Simulation summary

TmTl, (110) film, about 11 Å thick, with Hg for the outermost Tl | HSE12s | electronic DOS in a window of about ±0.2 eV centered on the Fermi energy: 0.566 states/eV per atom | spin polarization ratio near the Fermi energy: 8.97 % | largest on-site spin moment: 2.165 Bohr magnetons
Hf2Ge (hafnium germanide) in I4/mcm, tetragonal, (101) surface, 4.1 Å thick | HSE06 hybrid DFT | electronic DOS in a window of about ±0.2 eV centered on the Fermi energy: 0.505 states/eV per atom
Ga-III in I4/mmm, (101) surface, 9.5 Å film | DFT (PBEsol) (remark: doubtful) | electronic DOS in a window of about ±0.2 eV centered on the Fermi energy: 0.300 states/eV per atom
Ir-Rh compound IrRh4 in R-3m, rhombohedral, (10-11) surface, 9.3 Å thick | r2SCAN meta-GGA | electronic DOS in a window of about ±0.2 eV centered on the Fermi energy: 1.331 states/eV per atom
Y3PSb2 in I4/mmm, tetragonal | r2SCAN-L | electronic DOS in a window of about ±0.2 eV centered on the Fermi energy: 0.104 states/eV per atom
Ag-Cu compound Ag4Cu5, film, in (001) orientation,, film thickness ~12 Å, {531}-oriented with respect to the parent cubic axes | HSE03 | electronic DOS in a window of about ±0.2 eV centered on the Fermi energy: 0.246 states/eV per atom
(11-20) HfNbCS surface in P-6m2, hexagonal, 5.0 Å thick | HISS | electronic DOS in a window of about ±0.2 eV centered on the Fermi energy: 0.320 states/eV per atom
W-Ru compound WRu5, film, in (10-10) orientation,, thickness ≈ 8 Å, indexed as {11-20} in the underlying hexagonal cell, Cu substituted for the outermost Ru | HSE06 hybrid DFT | electronic DOS in a window of about ±0.2 eV centered on the Fermi energy: 0.669 states/eV per atom
(11-20) WC-type hafnium monosulfide surface, 8.4 Å thick | r2SCAN meta-GGA | electronic DOS in a window of about ±0.2 eV centered on the Fermi energy: 0.563 states/eV per atom
InAlTe3 (indium aluminum telluride) in R3m, rhombohedral, isolated sheet, 1 monolayer | r2SCAN+D3(BJ) | electronic DOS in a window of about ±0.2 eV centered on the Fermi energy: 0.242 states/eV per atom
Zr2Ti2C3N in R-3m, (11-20) surface, 4.7 Å film | r2SCAN meta-GGA | electronic DOS in a window of about ±0.2 eV centered on the Fermi energy: 0.352 states/eV per atom
Pt2NiCu9 in P-3m1, (0001) surface, 12.5 Å film | DFT (PBEsol) | electronic DOS in a window of about ±0.2 eV centered on the Fermi energy: 0.469 states/eV per atom